amorphous gallium-zinc oxide (5:1 Ga:Zn), O atom (of a hydroxyl; neighbours Ga at 1.84 Å (which has 4 O), Ga at 1.89 Å (5 O); H at 1.044 Å; 1.04 Å from the defect) at interstitial H (charge +1; as a hydroxyl; nearest metals Ga at 2.3 Å, Ga at 2.4 Å, Zn at 2.4 Å, Ga at 2.7 Å and Ga at 2.8 Å) by HSE06 ΔSCF on r2SCAN geometries (remark: a learned potential made the glass; without the cell's charged background, about 0.2 eV higher per unit of positive charge) -> O 1s BE shift vs. mean O BE of the defect-free film 0.95 eV
NiAl(110) (clean surface), O atom (bonded to C; one of 4 alike) of intact adsorbed Mo(CO)6, coverage 1.08 per nm² by r2SCAN ΔSCF on r2SCAN+rVV10 geometries (remark: not checked against measurements; at best metastable, as a reacted form is lower) -> core-level shift (CLS) of O 1s, after addition of the surface's pre-adsorption work function, with respect to O bound to C in the free hexacarbonylmolybdenum(0) molecule -2.22 eV, initial-state part of the O 1s shift (relative to O bonded to C in gaseous hexacarbonylmolybdenum, after adding the adsorbate-free surface's work function) 0.20 eV, final-state (screening) part of the O 1s shift (relative to O bonded to C in gaseous hexacarbonylmolybdenum, after adding the adsorbate-free surface's work function) -2.42 eV
monoclinic hafnia, As replacing O, charge -1, on the O site with 3 Hf at 2.04 to 2.14 Å, atom: O with 3 Hf at 2.08 to 2.18 Å and 1 O at 2.64 Å, 2.7 Å from the defect by PBEsol ΔSCF on r2SCAN geometries (remark: such values missed their lab check) -> ΔE$_{B}$(O 1s) relative to the same site in the perfect lattice -0.67 eV, O 1s core-level binding energy shift relative to the average over O sites in the perfect crystal -0.91 eV
amorphous 1:1:2 indium-gallium-zinc oxide, O atom (of a hydroxyl; neighbours Ga at 1.88 Å (which has 4 O), Zn at 2.03 Å (3 O), In at 2.30 Å (6 O); H at 1.033 Å; 1.03 Å from the defect) at interstitial H (charge -1; as a hydroxyl; nearest metals Ga at 2.3 Å, Zn at 2.4 Å, Zn at 2.5 Å, Ga at 2.6 Å and In at 2.8 Å) by LAK ΔSCF on r2SCAN geometries (remark: a learned potential made the glass; metals trap two of the electrons, and in HSE06 such forms are almost never as stable as charge +1; includes a lasting rearrangement of the glass; without the cell's charged background, about 0.2 eV higher per unit of positive charge) -> O 1s BE shift vs. mean O BE of the defect-free film 1.60 eV
HfO$_{2}$ on Si(001) with an interfacial SiO$_{2}$ layer, O atom (bonded to 2 Si at 1.59 to 1.65 Å with an angle of 136°; 2.7 Å from the defect's centre; 0.6 Å into the amorphous SiO2 from the SiO2/HfO2 interface nearest the channel's upper face) at an O vacancy (charge 0; 2.7 Å into the amorphous SiO2 from the SiO2/HfO2 interface nearest the channel's upper face) in a stack by HSE06 ΔSCF (remark: atoms' shifts narrowly missed their lab check; one small model of the interface) -> ΔBE (O 1s, same atom, with defect minus without) -0.34 eV
pristine CoSi$_{2}$(111) terminated by a complete Si–Co–Si triple layer, O atom (bonded to H and C) of intact adsorbed EtCOOH, coverage 0.91 per nm² by PBEsol ΔSCF on r2SCAN+rVV10 geometries (remark: not checked against measurements; at best metastable, as a reacted form is lower) -> core-level O 1s binding-energy shift (relative to O bonded to H and C in gaseous EtCOOH, after adding the adsorbate-free surface's work function) -1.41 eV
amorphous 2:2:1 indium-gallium-zinc oxide, O atom (neighbours Ga at 1.87 Å (which has 4 O), Ga at 1.87 Å (5 O), Ga at 1.90 Å (5 O)), defect-free, quenched sample 2 by LAK ΔSCF on r2SCAN geometries (remark: not checked against measurements; a learned potential made the glass) -> O 1s BE shift vs. mean O BE of the defect-free film 0.93 eV
amorphous indium-gallium oxide (1:1 In:Ga), O atom (of a hydroxyl; neighbours Ga at 1.95 Å (which has 5 O), In at 2.09 Å (6 O), In at 2.49 Å (6 O); H at 0.971 Å; 0.97 Å from the defect) at interstitial H (charge +1; as a hydroxyl; nearest metals Ga at 2.5 Å, Ga at 2.6 Å, In at 2.7 Å, In at 3.0 Å and In at 3.0 Å) by LAK ΔSCF on r2SCAN geometries (remark: a learned potential made the glass; without the cell's charged background, about 0.2 eV higher per unit of positive charge) -> O 1s BE shift vs. mean O BE of the defect-free film 1.85 eV
low-density non-crystalline InGaZnO$_{4}$ (mass density 5.53 g/cm³), O atom (of a hydroxyl; neighbours Ga at 1.91 Å (which has 4 O), Zn at 2.01 Å (4 O), In at 2.41 Å (6 O); H at 0.996 Å; 1.0 Å from the defect) at interstitial H (charge +1; as a hydroxyl; nearest metals Zn at 2.4 Å, Ga at 2.5 Å, Ga at 2.5 Å, In at 2.6 Å and In at 3.0 Å) by LAK ΔSCF on r2SCAN geometries (remark: a learned potential made the glass; without the cell's charged background, about 0.2 eV higher per unit of positive charge) -> O 1s BE shift vs. mean O BE of the defect-free film 1.98 eV
amorphous indium-gallium oxide (1:5 In:Ga), O atom (of a hydroxyl; neighbours Ga at 1.90 Å (which has 4 O), Ga at 1.93 Å (5 O); H at 0.997 Å; 1.0 Å from the defect) at an O vacancy holding two H (charge +2; as one H on metal and a hydroxyl; the missing O was bonded to 1 In and 3 Ga; nearest metals Ga at 1.9 Å, Ga at 2.2 Å, Ga at 2.3 Å, In at 2.5 Å and Ga at 3.6 Å) by HSE06 ΔSCF on r2SCAN geometries (remark: a learned potential made the glass; without the cell's charged background, about 0.2 eV higher per unit of positive charge) -> O 1s BE shift vs. mean O BE of the defect-free film 1.95 eV
Al$_{2}$O$_{3}$/GaN(0001) stack, O atom (bonded to 3 Al at 1.68 to 1.98 Å; 2.6 Å from the defect's centre; 2.9 Å into the amorphous Al2O3 from the interface at the Ga face (0001) of GaN) at an O vacancy (charge +2; 4.8 Å into the amorphous Al2O3 from the interface at the Ga face (0001) of GaN) in a stack by r2SCAN ΔSCF on HSE06 geometries (remark: atoms' shifts narrowly missed their lab check; one small model of the interface; the glass has partly ordered; includes a wider rearrangement of the stack; not converged with the cell's size) -> ΔBE (O 1s, same atom, with defect minus without) 1.29 eV
amorphous 5:1:3 indium-gallium-zinc oxide, O atom (neighbours Zn at 1.98 Å (which has 6 O), In at 2.07 Å (6 O), In at 2.11 Å (6 O)), defect-free, quenched sample 1 by LAK ΔSCF on r2SCAN geometries (remark: not checked against measurements; a learned potential made the glass) -> O 1s BE shift vs. mean O BE of the defect-free film -0.89 eV
4H-silicon carbide, complex formed by N in an interstitial position and O in an interstitial position, 4H polytype, charge -1, on the C site with 4 Si at 1.88 to 1.90 Å, atom: O with 1 C at 1.44 Å and 3 Si at 1.84 to 2.00 Å, part of the defect by HSE06 ΔSCF on r2SCAN geometries (remark: such values missed their lab check) -> ΔE$_{B}$(O 1s) relative to O_C (q = +2) -3.39 eV
SiO2 on Si0.5Ge0.5(001) strained to Si, O atom (bonded to 1 H at 0.96 Å and 1 Si at 1.61 Å with an angle of 121°; 5.3 Å into the amorphous SiO2 from the interface) in a stack by r2SCAN ΔSCF on HSE06 geometries (remark: atoms' shifts narrowly missed their lab check; one small model of the interface; the alloy is an ordered stand-in) -> O 1s core-electron binding energy shift (ΔCEBE), with the a-SiO$_{2}$ interior average set to zero -0.18 eV
alpha-quartz SiO2 (space group P3221), Al on Si's site next to Ge on Si's site, charge -1, atom: O with 1 Ge at 1.70 Å and 1 Al at 1.74 Å, 1.7 Å from the defect by r2SCAN ΔSCF (remark: such values missed their lab check) -> O 1s core-electron binding energy shift (ΔCEBE) relative to the pristine lattice -2.32 eV, initial-state term of ΔE$_{B}$(O 1s) (defective minus perfect crystal) -1.77 eV, core-hole screening component of the oxygen 1s XPS chemical shift vs. the defect-free crystal -0.55 eV
amorphous 5:1:6 indium-gallium-zinc oxide, O atom (neighbours Ga at 1.86 Å (which has 4 O), Zn at 2.03 Å (3 O), In at 2.15 Å (6 O), Zn at 2.45 Å (5 O); 3.5 Å from the defect) at an O vacancy holding one H (charge -1; as H on metal; the missing O was bonded to 2 In and 2 Zn; nearest metals Zn at 1.8 Å, In at 2.0 Å, Zn at 2.3 Å, In at 2.7 Å and In at 3.7 Å) by r2SCAN ΔSCF (remark: not checked against measurements; a learned potential made the glass; it may ionize in a larger cell; metals trap two of the electrons, and in HSE06 such forms are almost never as stable as charge +1; without the cell's charged background, about 0.2 eV higher per unit of positive charge) -> O 1s BE shift vs. mean O BE of the defect-free film -0.44 eV